{"compound": "Co3InSnS2", "space_group": "R-3m", "system": "+3% biaxial strain in the (11-20) plane, other dimensions held", "method": "PET-OMat-S (machine-learned potential)", "energy relative to the unstrained cell [meV/atom]": 18.04, "mean in-plane stress, positive in tension [GPa]": 5.613}
{"compound": "BaAg2SnSe4", "space_group": "I222", "system": "-3% strain applied along the [001] axis", "method": "PBEsol", "energy relative to the unstrained cell [meV/atom]": 2.667, "uniaxial stress, positive in tension [GPa]": -1.050}
{"compound": "rhenium ditelluride", "space_group": "R3m", "method": "LDA", "remark": "doubtful: it includes the strain energy of another functional's geometry", "formation energy [eV/atom]": 0.2}
{"compound": "FeNi3", "space_group": "Cmmm", "method": "PBEsol", "magnetic moment [μB/atom]": 1.1, "experiment": "FeNi3 (Cu3Au type, Pm-3m): saturation moment per atom 1.2 μB (ordered, approximate)"}
{"compound": "HfSnO4", "space_group": "P-4m2", "method": "LDA", "calculated smallest direct gap [eV]": 2.235}
{"compound": "SrInGa", "space_group": "Pnma", "method": "MACE-MPA-0 (machine-learned potential)", "shear modulus (Hill average) [GPa]": 20.83, "Young's modulus (Hill average) [GPa]": 52.17}
{"compound": "3R-MoS2", "space_group": "R3m", "system": "+1% uniaxial strain along [0001]", "method": "PBE+D3(BJ)", "energy relative to the unstrained cell [meV/atom]": 0.157, "uniaxial stress, positive in tension [GPa]": 0.525}
{"compound": "ZrPtS4", "system": "ultrathin sheet, uniaxial ΔL/L0 = -1% along the in-plane direction orthogonal to a shortest lattice vector", "method": "PBEsol", "ionization potential [eV]": 5.8}
{"compound": "SrGaAlTe4", "space_group": "I222", "method": "PBE", "formation energy [eV/atom]": -0.8}
{"compound": "Ge2Se3S", "system": "ultrathin sheet", "method": "PW91", "remark": "doubtful: it includes the strain energy of another functional's geometry", "formation energy [eV/atom]": -0.1}
{"compound": "WNbSe4", "space_group": "P-6m2", "method": "rev-vdW-DF2", "density [g/cm³]": 7.724, "mean distance to the nearest neighbour [Å]": 2.576, "lattice constant a [Å]": 3.373, "lattice constant c [Å]": 12.93, "mean distance from the Nb site to its 6 nearest neighbours [Å]": 2.592}
{"compound": "Zr2HfSiO8", "space_group": "Cmmm", "method": "SevenNet-l3i5 (machine-learned potential)", "bulk modulus [GPa]": 213}
{"compound": "VSn2PtS8", "system": "sheet, +1.6% biaxial strain in its plane", "method": "PBEsol", "magnetic moment [μB/atom]": 0.1}
{"compound": "Sr2ZrTiO6", "space_group": "I4/m", "method": "r²SCAN", "remark": "doubtful: it includes the strain energy of another functional's geometry", "formation energy [eV/atom]": -3.6}
{"compound": "YScFe4", "space_group": "F-43m", "method": "SevenNet-0 (machine-learned potential)", "volume [Å³/atom]": 15}
{"compound": "Mn6FeNi7", "space_group": "P4/mmm", "method": "PBE", "lattice constant a [Å]": 2.930, "lattice constant c [Å]": 20.09, "density [g/cm³]": 7.664, "mean distance to the nearest neighbour [Å]": 2.516}
{"compound": "Al3PAs2", "space_group": "Imm2", "system": "in the Ga3PAs2 lattice", "method": "PBEsol", "remark": "without LO-TO splitting", "highest zone-center phonon [cm-1]": 425}
{"compound": "TiVO4", "space_group": "I-4m2", "method": "PET-OMat-S (machine-learned potential)", "lowest optical phonon at the zone centre (negative if imaginary) [cm⁻¹]": 91.94}
{"compound": "lanthanum yttrium oxide", "space_group": "P3m1", "system": "pressure: 7.5 GPa", "method": "HSE06", "calculated band gap [eV]": 5.6}
{"compound": "GeSiC2", "space_group": "R3m", "method": "optB88-vdW", "volume [Å³/atom]": 11}
{"compound": "CaInNH2", "space_group": "P-6m2", "method": "PBE+D3(BJ)", "volume [Å³/atom]": 19}
{"compound": "CoFe", "space_group": "Amm2", "method": "revPBE", "density of states within about 0.2 eV of the Fermi level [states/eV per atom]": 0.835, "spin polarisation near the Fermi level [%]": -59.58, "largest spin moment on one atom [μB]": 2.691, "experiment": "Fe0.5Co0.5 (B2, Pm-3m): ordered moment 3 μB (for Fe, ordered alloy, approximate value, polarised neutron diffraction)"}
{"compound": "platinum disulfide", "space_group": "P-3m1", "method": "PBE+D3(BJ)", "lattice constant a [Å]": 3.579, "lattice constant c [Å]": 4.666, "density [g/cm³]": 8.314, "mean distance to the nearest neighbour [Å]": 2.392, "experiment": "a = 3.55 Å (CdI2 type), density 7.83 g/cm³"}
{"compound": "Sb2SSeTe", "space_group": "R3m", "system": "under biaxial strain of +1.5% in the (0001) plane, other dimensions fixed", "method": "MACE-MPA-0+D3(BJ) (machine-learned potential)", "remark": "without LO-TO splitting", "highest zone-center phonon [cm-1]": 226}